When an N atom (bonded to 3 H, and to Si of the surface; donating an H bond to N) of intact adsorbed NH3 on amorphous Si3N4 with surface densities of 4.3 F per nm² and 4.3 NH per nm² (at a coverage of 0.86/nm²) is calculated with PBEsol ΔSCF on r2SCAN+rVV10 geometries (remark: its lab check passed, but had no case like this; one small patch, and a learned potential made the glass; the surface is metastable, as it has a lower form), the N 1s binding energy (referenced to the vacuum level of the adsorbate-free surface, calibrated to one measured line) is 406.13 eV and the XPS chemical shift of N 1s from the substrate component is 3.20 eV.

When an N atom (in C6H18N3Sn; bonded to 2 C and Sn, and to Ge of the surface; one of 2 alike) of the adsorbed product of the step Sn(NMe2)4 → Sn(NMe2)3* + NMe2* on bare Ge(100) in the p(2×2) buckled-dimer reconstruction (at a coverage of 0.78/nm²) is calculated with r2SCAN ΔSCF on r2SCAN+rVV10 geometries (remark: its lab check passed, but had no case like this; the product may have lower forms), the N 1s binding energy (referenced to the vacuum level of the adsorbate-free surface, calibrated to one measured line) is 404.03 eV.

When an N atom (in C4H12NSi; bonded to 2 C and Si, and to Hf of the surface) of the adsorbed product of the step O-H* + SiH2(NEt2)2 → O-SiH2(NEt2)* + HNEt2 on hydroxyl-covered m-HfO2(-111) with terminal OH at 2.3/nm², bridging OH at 2.3/nm² and H2O at 2.3/nm² (at a coverage of 0.76/nm²) is calculated with r2SCAN ΔSCF on r2SCAN+rVV10 geometries (remark: its lab check passed, but had no case like this; the product may have lower forms), the N 1s binding energy (referenced to the vacuum level of the adsorbate-free surface, calibrated to one measured line) is 403.52 eV.